compound	system	theory	remark	photon energy at which the O K-edge absorption cross section first reaches 0.25 Mb [eV]	centre of gravity of the oxygen K-edge X-ray absorption spectrum over 528–548 eV [eV]	energy of the 1st of 4 peaks in the oxygen K-edge X-ray absorption spectrum [eV]	O K-edge XAS peak position (peak 2 of 4) [eV]	O K-edge absorption peak energy (3rd of 4 peaks) [eV]	O K-edge XANES peak energy (peak 4 of 4) [eV]
non-crystalline InGaZnO4 formed by cooling at 270 kelvin per picosecond	O atom (neighbours Zn at 1.91 Å (which has 4 O), Zn at 1.92 Å (5 O), In at 2.03 Å (5 O)), defect-free, quenched sample 3, 1 eV broadening, energy scale calibrated to ZnO's measured peak	LAK with a full core hole on r2SCAN geometries	such values missed their lab check; a learned potential made the glass	531.21	538.48	533.9	537.0	539.6	543.2